{"compound": "HgSi2O4Cl2", "space_group": "R-3m", "method": "r2SCAN+rVV10", "ρ [g/cm³]": 3.34, "energy above the lowest-energy combination of other phases [meV atom⁻¹]": 75, "E_coh per atom [eV per atom]": 4.95}
{"compound": "Ni5Al2Si", "space_group": "I4/mmm", "method": "r²SCAN", "ρ [g/cm³]": 7.03, "energy above the lowest-energy combination of other phases [meV atom⁻¹]": 78, "E_coh per atom [eV per atom]": 4.88, "N(E_F) [per eV per atom]": 0.62}